With r2SCAN-D4//ωB97X-D3(BJ), we obtain for the reactant complex of the gas-phase ligand exchange RuCl2(CO)3 + AlH3 → RuHCl(CO)3 + AlH2Cl (singlet) (remark: not checked against measurements) a ΔH_298 with respect to the isolated reactants of -63.1 kJ/mol.
Calculations on wurtzite-type AlN with scandium on 16.7% of the cation sites, segregated to every second (0001) plane (fully relaxed Al40Sc8N48 supercell) with r²SCAN yield a longitudinal wave velocity along the c axis at constant electric displacement of 10.02 km s⁻¹.
With transition-state theory on rev-vdW-DF2//r2SCAN+rVV10, we obtain for the reaction [C4H10O3P]* + Ru(chd)(CO)3 → [C4H10O3P]Ru(chd)(CO)2* + CO (Ru(chd)(CO)3 = tricarbonyl(1,3-cyclohexadiene)ruthenium) at a full inhibitor layer of butylphosphonic acid (bound by BuPO3H2 + OH* → PC4H10O3* + H2O; 3.4 per nm²), less one molecule per cell, on amorphous SiO2 surface bearing 4.1 OH groups per nm² (1.45 nm² supercell, gas pressure 10 Pa) (remark: not checked against measurements; no saddle was found; one patch of a glass that a learned potential made; the products lie above the transition state; the slab has a lower form; with estimated vibrations) a log10 of the net turnover frequency in s⁻¹ at 150 °C, neglecting competing reactions of -9.4, a log10 of the net turnover frequency in s⁻¹ at 250 °C, neglecting competing reactions of -7.6 and a log10 of the net turnover frequency in s⁻¹ at 350 °C, neglecting competing reactions of -6.4.
Calculations on the reaction O-H* + Hf(NMe2)4 → O-Hf(NMe2)3* + HNMe2 (Hf(NMe2)4 = tetrakis(dimethylamido)hafnium) at a full inhibitor layer of bis(dimethylamino)dimethylsilane (bound by SiMe2(NMe2)2 + H* → SiC4H12N* + C2H7N; 1.8 per nm²), less one molecule per cell, on amorphous Al2O3 with 7.2 OH per nm² (1.11 nm² cell, gas at 10 Pa) with transition-state theory on rev-vdW-DF2//r2SCAN+rVV10 (remark: not checked against measurements; crowded by its periodic images; one patch of a glass that a learned potential made; other bonds change too; the slab has a lower form; with estimated vibrations) yield a log10 of the net turnover frequency in s⁻¹ at 150 °C, neglecting competing reactions of 4.1, a log10 of the net turnover frequency in s⁻¹ at 250 °C, neglecting competing reactions of 4.1 and a log10 of the net turnover frequency in s⁻¹ at 350 °C, neglecting competing reactions of 4.0.
Calculations on an In atom (bonded to 5 O; 3.81 Å from the defect) at interstitial H (charge -1; as H on metal; nearest metals In at 1.9 Å, In at 1.9 Å, In at 2.5 Å, In at 2.8 Å and Zn at 3.3 Å) in amorphous In-Ga-Zn oxide (In:Ga:Zn = 5:1:3) with r²SCAN (remark: such values missed their lab check, which had only other elements; a learned potential made the glass; usually not the lowest form at this charge) yield a ¹¹⁵In NMR quadrupolar coupling parameter C_Q of 145 MHz and a quadrupolar asymmetry of 0.87.
With GGA-PBEsol, we obtain for Ta substituting for Si in zinc blende Ge0.5Si0.5 (ordered supercell, defect charge +1, Ta displaced from the lattice site, akin to a vacancy–interstitial complex) (remark: from a small supercell, whose images affect the defect strongly; the force constants are rough) a k_stretch(Ta–Si) for the Si closest to Ta among those adjacent to it or to its initial site of 8.6 eV/Å², a spring constant for stretching between tantalum and each of the 2nd through 3rd closest silicon atoms adjacent to it or to its initial position of 6.2 eV/Å², a Ta–Ge stretching force constant for the 2 nearest Ge atoms among the neighbors of Ta and of its initial site of 5.7 eV/Å², a stretching constant k(Ta–Ge) for the 3rd nearest Ge among atoms neighboring Ta or its starting site of 5.7 eV/Å², a stretching constant k(Ta–Ge) for the 4th–6th nearest Ge among atoms neighboring Ta or its starting site of 2.0 eV/Å² and a Ta–Ge stretching force constant for the 7th nearest Ge among the neighbors of Ta and of its initial site of 0.4 eV/Å².
With rev-vdW-DF2//r2SCAN+rVV10, we obtain for the reaction Hf(OtBu)4 → Hf(OtBu)3* + OtBu* (Hf(OtBu)4 = tetrakis(tert-butoxo)hafnium) at a full inhibitor layer of butanethiol (bound by BuSH → C4H9S* + ½ H2; 6.1 per nm²) on bare Cu(111) (1.48 nm² cell) (remark: not checked against measurements; a product has no bond to the surface, and might desorb; a surface atom is drawn up, over an unknown barrier; includes a rearrangement of the surface; the inhibitors move aside, over an unknown barrier) a final-state energy with products adsorbed, relative to reactants at infinite separation of 1.82 eV.
Calculations on a Zn atom (bonded to 4 O at 1.92 to 2.12 Å) in amorphous In-Ga-Zn oxide (In:Ga:Zn = 1:3:6) (defect-free, quenched sample 3) with HSE06 on r2SCAN geometries (remark: such values missed their lab check; a learned potential made the glass) yield a ⁶⁷Zn C_Q of 28.1 MHz.